| Crystal | Space group | Method | Computed E_g (direct) [eV] | Computed E_g (with SOC) [eV] |
|---|---|---|---|---|
| Mg10Sb2Te7 | Imm2 | HSE06 hybrid DFT | 2.53 | 2.37 |